Computed values

We ran GGA-PBEsol on ordered Sn₀.₅Si₀.₅O₂ (Cmmm) and found that its formation energy per atom is -2.15 eV/atom. We ran LDA on InMg₂Pd₃ (P-3m1) and found that its formation energy per atom is -0.72 eV/atom.